Computed values

We ran r2SCAN+rVV10 on the reaction O-MoCl4* + HCOOH → O-MoCl3(O2CH)* + HCl (co-reactant's ligand exchange; following O-H* + MoCl5 → O-MoCl4* + HCl; the grafted Mo is bonded to one O of the surface) on α-cristobalite SiO$_{2}$(101) surface with a single-silanol density of 4.9 nm⁻² (A = 1.63 nm² per surface cell) (remark: this method missed its lab check on barriers; a lower path may exist) and found that its ΔE‡ (from the adsorbed state) is 0.89 eV, its E$_{TS}$ relative to separated reactants is -0.06 eV and its ΔE‡_rev (adsorbed products) is 0.18 eV.